Hf(MeCp)2Me(OMe) adsorbed on bare W(110), coverage 0.67 per nm², intact | r2SCAN+rVV10 (remark: partly dissociated, with a bond stretched by over 18%; at best metastable, as a reacted form is lower in r2SCAN+rVV10) | deformation energy of the surface 0.32 eV | deformation energy of the adsorbate 3.64 eV | interaction energy of the deformed adsorbate and surface -6.50 eV | nonlocal dispersion term of the adsorption energy -1.39 eV
WF₆ adsorbate on hydroxylated hexagonal wurtzite ZnO(101̄0) with surface densities of 3.0 nm⁻² terminal OH, 3.0 nm⁻² bridging OH and 3.0 nm⁻² H₂O, coverage 0.75 per nm², intact | r2SCAN+rVV10 (remark: a bond of the surface opens) | deformation energy of the surface 4.38 eV | deformation energy of the adsorbate 4.52 eV | interaction energy of the deformed adsorbate and surface -10.72 eV | nonlocal dispersion term of the adsorption energy -0.42 eV
tricarbonyl(1,3-cyclohexadiene)ruthenium adsorbed on amorphous Si3N4 with 4.3 NH2 and 4.3 NH per nm², coverage 0.86 per nm², intact | r2SCAN+rVV10 (remark: one small patch, and a learned potential made the glass; the surface is metastable, as it has a lower form) | deformation energy of the surface 0.02 eV | deformation energy of the adsorbate 0.01 eV | interaction energy of the deformed adsorbate and surface -0.82 eV | nonlocal dispersion term of the adsorption energy -0.50 eV
adsorbed SiH₄ on bare amorphous HfO₂, coverage 0.84 per nm², intact | r2SCAN+rVV10 (remark: one small patch, and a learned potential made the glass; at best metastable, as a reacted form is lower in r2SCAN+rVV10) | deformation energy of the surface 1.54 eV | deformation energy of the adsorbate 2.35 eV | interaction energy of the deformed adsorbate and surface -4.76 eV | nonlocal dispersion term of the adsorption energy -0.28 eV | zero-point energy change on adsorption 0.14 eV | highest harmonic wavenumber of the adsorbate 2200 cm-1
PCl₃ on Si(100)-(2×1) with each dimer atom capped by a single H, coverage 0.85 per nm², intact | r2SCAN+rVV10 (remark: at best metastable, as a reacted form is lower in r2SCAN+rVV10) | deformation energy of the surface 0.01 eV | deformation energy of the adsorbate 0.00 eV | interaction energy of the deformed adsorbate and surface -0.33 eV | nonlocal dispersion term of the adsorption energy -0.24 eV | zero-point energy change on adsorption 0.01 eV | highest harmonic wavenumber of the adsorbate 495 cm-1
BuNH2 adsorbed on amorphous SiO2 with 4.1 OH per nm², coverage 0.69 per nm², intact | r2SCAN+rVV10 (remark: one small patch, and a learned potential made the glass; the surface is metastable, as it has a lower form) | deformation energy of the surface 0.51 eV | deformation energy of the adsorbate 0.06 eV | interaction energy of the deformed adsorbate and surface -1.88 eV | nonlocal dispersion term of the adsorption energy -0.41 eV
SiMe3Cl adsorbed on TiN(111), with a full layer of O in the places of the next N, coverage 1.08 per nm², intact | r2SCAN+rVV10 (remark: an idealized termination) | deformation energy of the surface 0.00 eV | deformation energy of the adsorbate 0.00 eV | interaction energy of the deformed adsorbate and surface -0.39 eV | nonlocal dispersion term of the adsorption energy -0.33 eV
HNO₃(ads) on clean Cu(111), coverage 1.14 per nm², intact | r2SCAN+rVV10 (remark: at best metastable, as a reacted form is lower in r2SCAN+rVV10) | deformation energy of the surface 0.23 eV | deformation energy of the adsorbate 4.64 eV | interaction energy of the deformed adsorbate and surface -5.57 eV | nonlocal dispersion term of the adsorption energy -0.32 eV | zero-point energy change on adsorption -0.06 eV | highest harmonic wavenumber of the adsorbate 3608 cm-1
H₂S on Co(0001)-(1×1)-H with H in fcc hollow sites, coverage 1.19 per nm², intact | r2SCAN+rVV10 | deformation energy of the surface 0.00 eV | deformation energy of the adsorbate 0.00 eV | interaction energy of the deformed adsorbate and surface -0.19 eV | nonlocal dispersion term of the adsorption energy -0.13 eV | zero-point energy change on adsorption 0.02 eV | highest harmonic wavenumber of the adsorbate 2701 cm-1
NbCl5 adsorbed on bare RuAl(110), coverage 1.00 per nm², intact | r2SCAN+rVV10 (remark: at best metastable, as a reacted form is lower in r2SCAN+rVV10) | deformation energy of the surface 0.76 eV | deformation energy of the adsorbate 2.09 eV | interaction energy of the deformed adsorbate and surface -6.83 eV | nonlocal dispersion term of the adsorption energy -0.75 eV | zero-point energy change on adsorption 0.02 eV | highest harmonic wavenumber of the adsorbate 343 cm-1
Pt(MeCp)Me3 adsorbed on hydroxylated α-Al2O3(0001), with 15.3 bridging OH per nm², coverage 0.73 per nm², intact | r2SCAN+rVV10 | deformation energy of the surface 0.02 eV | deformation energy of the adsorbate 0.04 eV | interaction energy of the deformed adsorbate and surface -0.82 eV | nonlocal dispersion term of the adsorption energy -0.49 eV
B2H6 adsorbed on a free monolayer of MoS2, coverage 0.72 per nm², intact | r2SCAN+rVV10 | deformation energy of the surface 0.00 eV | deformation energy of the adsorbate 0.00 eV | interaction energy of the deformed adsorbate and surface -0.21 eV | nonlocal dispersion term of the adsorption energy -0.16 eV